First-principles data

According to DFT-r2SCAN, hexagonal Al3Ir2NiSc3 (space group P-62m) has a plasma frequency of 4.13 eV, a rms Fermi velocity of 4.40 ×10⁵ m/s, a resistivity times mean free path of 13.7 ×10⁻¹⁶ Ω m², a lowest plasma frequency of 2.67 eV, a highest plasma frequency of 6.07 eV and a resistivity times mean free path along best axis of 6.40 ×10⁻¹⁶ Ω m². At the DFT-r2SCAN level, tetragonal Cu5Pd4 (space group I4/mmm) shows a formation energy of -0.08 eV/atom. At the DFT-r2SCAN level, Mg4Rh2Ag3 (space group P-3m1) shows a states at the Fermi level per eV per atom of its element (Rh 4d) of 0.41 and a states at the Fermi level per eV per atom of its element (Ag 4d) of 0.033. At the r2SCAN+U level, monoclinic CrSnS2O8 (space group C2/m) shows an electrons per atom (filled shells, S 3p) of 1.2, a band centre from the valence band top (filled shells, S 3p) of -9.15 eV, an electrons per atom (filled shells, O 2p) of 4.7 and a band centre from the valence band top (filled shells, O 2p) of -5.84 eV. According to DFT-r2SCAN, tetragonal HoLiF4 (space group I4_1/a) (remark: 4f levels left out) has an energy above hull of 0.0 meV/atom and a density of 5.88 g/cm³. As measured, it has a density of 5.72 g/cm³ (scheelite). At the DFT-r2SCAN level, tetragonal PtIr2Nb (space group P4/mmm) shows a field gradient Vzz (Nb) of -1.62 ×10²¹ V/m², a field gradient's asymmetry (Nb) of 0.00, a quadrupole coupling size (Nb) of 12.5 MHz and a highest NQR line (Nb) of 2.09 MHz. At the DFT-HSE06 level, monoclinic CuBiSrOSe2 (space group P2_1/m) shows a calculated least direct gap of 2.00 eV, a calculated band gap with spin-orbit coupling of 1.40 eV and a calculated least direct gap with spin-orbit coupling of 1.55 eV. At the DFT-r2SCAN level, trigonal Tc2ZnO8 (space group P-3m1) shows a r2SCAN gap without the coupling of 3.57 eV. According to DFT-r2SCAN, Sc2NiSi2 (space group C2/m) has a net magnetic moment of 0.13 μB/atom. According to DFT-r2SCAN, orthorhombic In2Rh2Ba3 (space group Pbcm) has a nearest neighbours (Rh–In) of 2.76 Å, a nearest neighbours (Ba–Rh) of 3.01 Å and a nearest neighbours (Ba–In) of 3.32 Å. At the DFT-r2SCAN level, Mg4Pd15Te (space group P4/mmm) shows a states at Fermi level with spin-orbit coupling of 0.82 per eV per atom. According to r2SCAN+rVV10, monoclinic ThLi2Rb2S4 (space group C2/m) has a distance to the next valence band of 0.13 eV. At the DFT-r2SCAN level, rhombohedral Cu12Ni5La2 (space group R-3m) shows a magnetisation of 0.041 T and a spin polarisation at Fermi level of -10 %. At the DFT-r2SCAN level, monoclinic Ag4Pd2La3 (space group C2/m) shows an interband ε2 (0.5 eV) of 70, an interband ε2 (0.75 eV) of 45, an interband ε2 (1 eV) of 34, an interband ε2 (1.25 eV) of 25, an interband ε2 (1.5 eV) of 18 and an interband ε2 (2 eV) of 10. According to DFT-r2SCAN, cubic InCuPtNi (space group F-43m) has a nearest neighbours (Ni–Cu) of 2.65 Å, a nearest neighbours (Pt–Cu) of 2.65 Å and a nearest neighbours (Pt–In) of 2.65 Å. At the DFT-r2SCAN level, tetragonal Ga4Au3NiCa2 (space group P-4m2) shows a permittivity at 633 nm (ε1) of -11 and a permittivity at 633 nm (ε2) of 15. At the DFT-r2SCAN level, orthorhombic Ga7Ni2Y3 (space group Cmmm) shows a plasma frequency of 4.19 eV, a rms Fermi velocity of 5.27 ×10⁵ m/s, a resistivity times mean free path of 15.8 ×10⁻¹⁶ Ω m², a lowest plasma frequency of 2.54 eV, a highest plasma frequency of 4.82 eV and a resistivity times mean free path along best axis of 12.1 ×10⁻¹⁶ Ω m². According to DFT-r2SCAN, tetragonal Pt3IrMg4 (space group P4/mmm) has a width of hyperbolic range of 0.00 eV and a mean interband ε2 from 800 to 2500 nm of 43. According to DFT-r2SCAN, rhombohedral Ga4PdIr2Ba (space group R-3m) has a quadrupole coupling size (Pd) of 12.5 MHz and a highest NQR line (Pd) of 3.74 MHz. According to r2SCAN + SOC, monoclinic LaAs5 (space group P2_1/m) has a r2SCAN gap with the coupling of 0.21 eV. According to DFT-r2SCAN, cubic PuZnRa2O6 (space group Fm-3m) has a net magnetic moment of 0.00 μB/atom. According to DFT-r2SCAN, Zr3Pd2N (space group Cmmm) has a mean interband ε2 from 800 to 2500 nm of 36. According to r2SCAN+rVV10, triclinic C8H8ClCuN2 (space group P-1) has a bulk over shear modulus of 3.57, a longitudinal sound speed of 3.27 km/s, a transverse sound speed of 1.48 km/s, a mean sound speed of 1.67 km/s, a Debye temperature of 226 K and a minimum lattice thermal conductivity of 0.72 W/(m K). At the r2SCAN+rVV10 level, tetragonal CsHBr2 (space group I4/mcm) shows a volume of 33.4 Å³/atom.